Q: What does DFT-r2SCAN give for a-In-Sn-Zn-O (In:Sn:Zn = 1:1:1) containing an H_i defect (mean over O sites bonded to 1 In + 2 Sn + 1 Zn) (remark: a learned potential made the glass; not checked against measurements)?
A: The energy relative to the average O site, charge +1 is 0.30 eV.